| Crystal | System | Theory | Remark | Result |
|---|---|---|---|---|
| amorphous Al2O3 with 7.2 OH per nm², carrying the product of O-H* + Mo(PhEt)2 → O-Mo(PhEt)(PhEt·H)* | reaction Mo(PhEt)(PhEt·H)* + H2 → MoH(PhEt)* + PhEt·H2, 2.22 nm² cell, gas at 10 Pa | transition-state theory on optB88-vdW//r²SCAN+rVV10 | not checked against measurements; a lower path may exist; a spin crossing wasn't calculated; a structure isn't fully relaxed; an unconfirmed saddle; its electronic state is in doubt; one patch of a glass that a learned potential made; the saddle may be that of another motion; the slab has a lower form; with estimated vibrations | Arrhenius activation energy at 250 °C, relative to the adsorbed state 1.37 eV; lg(k/s⁻¹) for the reaction starting from the adsorbed state, 250 °C -1.3; decadic logarithm of the reverse reaction rate constant, k in s⁻¹, at 250 °C 9.7; log10 of the reactive sticking probability at 250 °C -16.3 |
| clean tungsten (110) surface | reaction HfI4 → HfI3* + I* at a full inhibitor layer of aniline (bound by aniline → C6H6N* + ½ H2; 2.7 per nm²), at a gas pressure of 10 Pa, in a 1.48 nm² simulation cell | transition-state theory on r²SCAN+rVV10 | not checked against measurements; a higher saddle may lie on the way; with estimated vibrations | Arrhenius activation energy at 250 °C, relative to the adsorbed state 0.18 eV; log10 A (s⁻¹), reaction from the adsorbed state, 250 °C 13.1; lg(k/s⁻¹) for the reaction starting from the adsorbed state, 250 °C 11.4; decadic logarithm of the reverse reaction rate constant, k in s⁻¹, at 250 °C 4.5; log10 of the site-normalised forward rate (s⁻¹) at 250 °C, reverse step neglected 3.9 |